Computed values

- Ni2GeO4 (Fd-3m): PBEsol+SOC computed largest eigenvalue gap in the neighborhood of the Fermi level 0.644 eV, computed E$_{LUMO}$ − E$_{HOMO}$ 0.644 eV
- V12NiSi3 (Pmmm), neutral Si vacancy (site 2 of 2), 32-atom cell, from the pure elements: LDA (remark: doubtful: it includes the strain energy of another functional's geometry) formation energy E$_{f}$ 5.1 eV
- CdZn$_{2}$STe$_{2}$ (P3m1), neutral zinc vacancy (VZn) (next to 4 Te), 24-atom cell, from the pure elements: BLYP+D3(BJ) (remark: doubtful: it includes the strain energy of another functional's geometry) formation energy E$_{f}$ 1.9 eV
- CsYMnBr$_{6}$ (11$\bar{2}$0) (P312), 14.0 Å film: r2SCAN largest atomic spin magnetic moment 4.615 μ_B
- NbTi$_{2}$C$_{3}$ (10$\bar{1}$0) (P$\bar{3}$m1), 8.0 Å film: HSE12 electron work function 4.1 eV
- Ti3Pt2PdZn2Al (Amm2), (010) surface, 6.4 Å film: r2SCAN+SOC computed bandgap 0.0 eV
- YPd$_{2}$Si (P6$_{3}$/mmc), neutral palladium self-interstitial (Pd$_{\mathrm{i}}$), 32-atom cell: PBEsol electronic DOS in a window of about ±0.4 eV centered on the Fermi energy 0.510 states/eV per atom
- Ta4VGe3 (I4/mcm), (101) surface, 11.1 Å film: r2SCAN electron work function 4.2 eV
- Sc$_{4}$CN (P2/m), neutral nitrogen vacancy (VN), 24-atom cell: HSE06 electronic DOS in a window of about ±0.4 eV centered on the Fermi energy 0.576 states/eV per atom
- HMnCl$_{3}$ (P$\bar{1}$), nanosheet, 2 layers: r2SCAN+rVV10 (remark: not the ground state) IP 6.5 eV
- Au$_{2}$AgCuIn$_{2}$ (P$\bar{4}$m2): PBEsol electronic DOS in a window of about ±0.4 eV centered on the Fermi energy 0.364 states/eV per atom
- In$_{4}$Ga$_{4}$P$_{3}$As$_{5}$ (Pm), bismuth on the arsenic site (BiAs) (site 3 of 5), 1 in 10: HSE06 substitution energy E$_{sub}$ 1.2 eV
- Nb6Mo6Pb2SiGe (R3): r2SCAN atomic volume 17 Å³/atom
- NaCl-type lithium iodide (110), 6.3 Å film: evGW0@r2SCAN computed bandgap 6.2 eV; vs experiment: bulk LiI (rock salt, Fm-3m): band gap = 6.1 eV (mostly low-temperature values)
- Li$_{2}$CaHfF$_{8}$ (I$\bar{4}$), selenium on the fluorine site (SeF) (next to 1 Hf and 1 Li), 1 in 32: HSE06 a-axis length 5.197 Å, c lattice constant 10.59 Å, average of the 2 shortest interatomic distances from the doping site 2.487 Å, relative variation of the volume per atom 3.678 %
- Hf$_{3}$Ge$_{3}$N$_{8}$ (C2), gallium on the germanium site (GaGe) (site 1 of 2), 1 in 6: r2SCAN net magnetic moment of the simulation cell (spin only) 1 μ_B, largest atomic spin magnetic moment 0.205 μ_B